Calculated properties

When an In atom (bonded to 5 O; to 4 O without the defect; 2.99 Å from the defect) at interstitial H (charge -1; as a hydroxyl; nearest metals In at 2.6 Å, In at 2.7 Å, In at 2.7 Å, In at 3.0 Å and In at 3.1 Å) in amorphous indium zinc oxide with an atomic In:Zn ratio of 5:1 is calculated with r2SCAN (remark: not checked against measurements; a learned potential made the glass; it may ionize in a larger cell; metals trap two of the electrons, and in HSE06 such forms are almost never as stable as charge +1; includes a lasting rearrangement of the glass; without the cell's charged background, about 0.2 eV higher per unit of positive charge; with the core hole its sign may differ), the initial-state In 1s core-level binding energy shift relative to the In average in the defect-free film is -0.02 eV and the initial-state chemical shift of the In 1s XPS binding energy from the same atom's defect-free value is -0.37 eV.